ZrPt2Ag in P4/mmm was studied in DFT-PBEsol, where its mean atomic volume equals 17 Å^3/atom.

BaMgSnSe4 in P4/nbm (on the lattice of BaMgTiSe4) was studied in DFT-PBEsol, where its computed smallest valence-to-conduction band gap at the same k-point equals 1.473 eV.

Within DFT-PBEsol, In4Al3P6Bi in Cm is found to have a softest optical mode frequency at q = 0 (negative if unstable) of 35.22 cm^-1.

Within DFT-r2SCAN, Pd3Au3Cu3In2Sn in P-1 is found to have a ΔHf of -0.2 eV per atom.

Within evGW0@r²SCAN, Tl2SeSO5 in P1 is found to have a computed energy gap of 5.1 eV.

Within DFT-r2SCAN, WRu2Si in P4/mmm is found to have a DOS near EF (about ±0.2 eV) of 0.508 states/eV per atom, an average Fermi velocity of 5.711 10⁵ m/s, an orientationally averaged unscreened plasma frequency of 6.243 eV, an intraband plasma frequency ωp (E ∥ ab) of 7.117 eV, a Drude plasma energy ħω_p along the c axis of 3.954 eV and a product of resistivity and electron mean free path, averaged over directions of 8.687 10⁻¹⁶ Ω m².

Pb2HfZrO6 in R3 was studied in mBEEF (remark: doubtful: it relaxed to a cell whose proportions differ from the given one's by over 8%), where its mean atomic volume equals 18 Å^3/atom.

SrAgSCl in P4/nmm (+1.2% uniaxial strain along [001]) was studied in DFT-HSE06, where its computed smallest valence-to-conduction band gap at the same k-point equals 2.136 eV.

Within DFT-HSE06, FeAuF6 in R-3 (+1.6% biaxial strain in the (10-10) plane, other dimensions held) is found to have a max. atomic spin moment ms of 4.185 Bohr magnetons, an E_strain of 1.650 meV/atom and a mean in-plane stress σ∥ (positive = tensile) of 1.112 GPa.

Y10PN in P2/m (+3% biaxial strain in the (001) plane) was studied in optB88-vdW, where its mean atomic volume equals 30 Å^3/atom.

InAl3Sb3As in R3m was studied in DFT-r2SCAN, where its computed energy gap equals 0.2 eV.

SrNi3Si2 in P6/mmm was studied in HISS, where its DOS near EF (about ±0.2 eV) equals 0.540 states/eV per atom.

V2Os in P-3m1 was studied in DFT-r2SCAN, where its ΔHf equals -0.4 eV per atom.

VZr2Se3S3 in P1 was studied in DFT (LDA), where its DOS near EF (about ±0.4 eV) equals 0.479 states/eV per atom, its near-EF spin polarization equals 62.71 % and its max. atomic spin moment ms equals 1.005 Bohr magnetons.

Within HISS, KRb2Cu3As2 in R-3m is found to have a C33 of 45.56 GPa, a C44 of 10.77 GPa, a maximum zone-centre vibrational frequency of the computational cell of 286.5 cm^-1, a νH of 0.355, a polycrystalline longitudinal sound velocity of 2.815 km s⁻¹ and an isotropic aggregate VS of 1.336 km s⁻¹.

W2Se3Te in P3m1 (-1.5% biaxial strain in the (0001) plane) was studied in r²SCAN+rVV10, where its softest optical mode frequency at q = 0 (negative if unstable) equals 22.02 cm^-1.

BeZnSeTe in R3m (+4.5% uniaxial strain along [1-100], other dimensions held) was studied in DFT-HSE06, where its computed energy gap equals 2.1 eV.

BaInZn2Ge in Imm2 was studied in SevenNet-l3i5 (machine-learned potential) (remark: without LO-TO splitting), where its highest phonon wavenumber at q = 0 (without LO–TO splitting) equals 157 cm^-1.

Within RPA@r²SCAN, VIrGe in F-43m is found to have a ΔHf of -0.5 eV per atom.

Hg2SiGeP4 in I-4 was studied in DFT-HSE06, where its computed energy gap equals 1.4 eV.

Al8As7Sb in P-4m2 was studied in DFT-r2SCAN (remark: without LO-TO splitting), where its highest phonon wavenumber at q = 0 (without LO–TO splitting) equals 394 cm^-1.

Within DFT-PBEsol, Si5GeSn4 in I-4m2 (at 4 GPa) is found to have a softest optical mode frequency at q = 0 (negative if unstable) of 48.48 cm^-1.

Li2SnN2 in P-3m1 was studied in DFT-HSE06, where its mean atomic volume equals 10 Å^3/atom.

Within HSE12s, Cu2MgSiS4 in Pc is found to have a computed smallest valence-to-conduction band gap at the same k-point of 3.484 eV. In the lab, Cu2MgSiS4 (orthorhombic, Pmn21) shows a band gap of 3.2 eV.